Calculations on a two-dimensional structure of 4H-silver iodide (1L) with HSE06+D3 yield a mean distance to the nearest neighbour of 2.875 Å, a height between the outermost atoms of 4.075 Å and a lattice constant a of 4.547 Å.

With r²SCAN+D3(BJ), we obtain for a two-dimensional structure of Hf4 Nb1 S10 (No. 12) (layer count 2) a cleavage energy of 0.38 J/m².

With r²SCAN, we obtain for a neutral silicon-on-germanium antisite defect (next to 1 Si and 3 Sn) in Ge4 Si9 Sn1 (No. 160) (simulation box of 42 atoms) a mean outward shift of the defect site's first shell of neighbours of -0.034 Å and a largest shift of a host atom of 0.034 Å.

Calculations on P1 S4 Sc5 (No. 71) with r²SCAN yield a volume of 17.9 Å³ per atom.

With PBEsol, we obtain for O substituting for S in CuAlS2 (P-4m2) (1 in 32) a substitution energy of -1.61 eV.

With mBJ, we obtain for Nb1 O9 Sr3 Ta1 Zn1 (No. 156) (remark: doubtful) a hole mass (harmonic mean over directions) of 0.970 m_e.

Calculations on substitutional palladium on the iron site in L21 FeCo<sub>2</sub>Ge (1-in-8 replacement) with r²SCAN yield a substitution energy of 1.13 eV.

With HSE06, we obtain for a (0 0 1) slab of Mg2 Ni1 Y1 (No. 63) (12.3 Å thick film) a density of states within about 0.2 eV of the Fermi level of 0.404 states/eV per atom.